First-principles data

- Mn2Ga2Al2Te7Se (Pm, monoclinic): r2SCAN+rVV10 maximum magnetic moment on an individual atom 4.26 μ_B, net magnetization 0.00 T, energy by which FM order is favored over the best competing order -73 meV per magnetic atom
- In2GeSe4 (C2/m, monoclinic), (201) slab: r2SCAN+rVV10 specific surface energy 0.32 J/m²
- TiV4CrGa2 (P42/mcm, tetragonal): r²SCAN maximum magnetic moment on an individual atom 2.67 μ_B, net magnetization 0.00 T, absolute DOS spin polarization at E_F 0.00 %, energy by which FM order is favored over the best competing order -103 meV per magnetic atom
- Cu2ZnSiSeS3 (Cm, monoclinic), (010) slab: r²SCAN specific surface energy 0.61 J/m²
- MgFeSnO4 (P4122, tetragonal): r2SCAN+U maximum magnetic moment on an individual atom 3.33 μ_B, net magnetization 0.00 T, energy by which FM order is favored over the best competing order -4 meV per magnetic atom
- AlGeSe (R-3m, rhombohedral): AFQMC on cohesion (with the RPA's size correction) atomisation energy per atom calculated with AFQMC 4.04 eV atom⁻¹, correlation share of E_coh 39 %
- CuNiO3 (P21/m): r²SCAN atomic volume 10.1 Å³/atom
- MgMnO2 (I41/amd, tetragonal): r2SCAN+U atomic volume 10.2 Å³/atom
- FeCN3H6S2 (P21/c): HSE calculated E_gap 2.84 eV
- FeAl2Ge (P21/c, monoclinic): r²SCAN magnetic moment per atom 0.00 μB/atom
- Sr2HfZn (P4/mmm, tetragonal): r²SCAN maximum magnetic moment on an individual atom 0.36 μ_B, net magnetization 0.00 T, absolute DOS spin polarization at E_F 0.00 %, energy by which FM order is favored over the best competing order -84 meV per magnetic atom
- SrNi2O4 (P-1, triclinic): r2SCAN+U (remark: the magnetic order is undecided) magnetic moment per atom 0.00 μB/atom
- WReC (P63mc, hexagonal): HSE calculated E_gap 0.00 eV
- NbCr2AlC2 (P63/mmc, hexagonal): r²SCAN formation energy -0.30 eV atom⁻¹
- Fr8Te3 (Pm-3m, cubic): r2SCAN+rVV10 shear modulus of elasticity 3 GPa, E-modulus 8 GPa
- Li8TiTc12N24 (P2, monoclinic): r2SCANh formation energy -0.49 eV atom⁻¹